Computed values

In3AlAs4 (R-3m), Sb substituting for In (site 2 of 2), 1 in 12; DFT-PBEsol; density of states within about 0.4 eV of the Fermi level 0.457 states/eV per atom
hexagonal Zr<sub>4</sub>GaC<sub>2</sub>P (P-6m2); DFT (LDA); density of states within about 0.4 eV of the Fermi level 0.429 states/eV per atom